Calculated properties

| crystal | space group | theory | result |
|---|---|---|---|
| C6H16Cl2N2O3 | No. 4 | r2SCAN+rVV10 and r2SCAN | elastic constant C44 11.0 GPa; elastic constant C55 8.9 GPa; elastic constant C66 10.3 GPa; elastic constant C15 3.8 GPa; elastic constant C25 1.6 GPa; elastic constant C35 -0.2 GPa |
| NaScCl4 | No. 60 | r2SCAN+rVV10 and r2SCAN | frequency of the strongest IR mode 275 cm^-1; IIR of the strongest band 386 km/mol; total infrared absorption intensity 1443 km/mol; highest LO frequency of the IR-active modes 387 cm^-1 |